Computed values

According to DD-RSH-CAM, alpha-carbon monoxide (P213) (-3.6% uniaxial strain along [001], other dimensions held) has a median optical transition energy E_med of 18.34 eV.